- dimer-reconstructed Ge(100)-(2×1) surface with each dimer atom capped by one F, etch step (*Ge)2(*GeF)GeF + F(g) → (*Ge)(*GeF)GeF2 + *Ge• (F• breaking the Ge-Ge back bond), 1.28 nm² surface cell: r²SCAN+rVV10 (remark: a structure isn't fully relaxed; its electronic state is in doubt) new Ge–F bond length in the product 1.73 Å
- amorphous gallium-zinc oxide (1:1 Ga:Zn), O atom (neighbours Ga at 1.85 Å (which has 4 O), Ga at 1.90 Å (4 O), Ga at 1.93 Å (3 O); 3.18 Å from the defect) at an O vacancy holding one H (charge 0; as H on metal; the missing O was bonded to 1 Ga and 3 Zn; nearest metals Zn at 1.8 Å, Zn at 1.9 Å, Ga at 1.9 Å, Ga at 2.9 Å and Zn at 3.0 Å): r2SCAN meta-GGA (remark: not checked against measurements; a learned potential made the glass; it may ionize in a larger cell; this form is never the stable one in HSE06) ¹⁷O a_iso -115 MHz, principal value of A(¹⁷O) with the smallest magnitude -107 MHz, intermediate-magnitude principal value of the ¹⁷O hyperfine tensor -107 MHz, principal value of A(¹⁷O) with the largest magnitude -130 MHz